Simulation summary

HISS run on substitutional Si on the Ga site near the interface of Si3N4 on the polar faces of GaN, 0.8 Å inside GaN from interface 1, Si3N4/GaN on the (0001) Ga face (remark: one site in one model; shallow levels aren't counted) finished: equilibrium defect charge state across the full band gap of GaN = 1 e